Computed values

* monoclinic HfO2, pair made of a Ti substitutional on Hf and a N substitutional on O, charge +3, on the O site with 3 Hf at 2.04 to 2.14 Å, atom: Ti with 6 O at 1.91 to 2.51 Å and 1 N at 1.99 Å, part of the defect: HSE06 ΔSCF on r²SCAN geometries (remark: such values missed their lab check, which had only other elements) core-level Ti 2p binding-energy shift (relative to Ti on Hf's site at charge 0) 0.04 eV
* ordered Hf0.5Zr0.5O2 in Pc, pair made of a Ti substitutional on Hf and a N substitutional on O, polar orthorhombic phase, Hf and Zr in alternate (001) planes, charge +1, on the O site with 2 Hf at 2.04 to 2.14 Å and 1 Zr at 2.17 Å, atom: Ti with 6 O at 1.92 to 2.18 Å and 1 N at 2.09 Å, part of the defect: HSE06 ΔSCF on r²SCAN geometries (remark: such values missed their lab check, which had only other elements) core-level Ti 2p binding-energy shift (relative to Ti on Hf's site at charge 0) -0.42 eV